DFT results

Crystal & Space group & Case & Method & Substitution energy E_sub [eV] \\
\hline
2H-CuAlO2 & P63/mmc & P substituting for Al, 1 in 8 & r2SCAN & 7.63 \\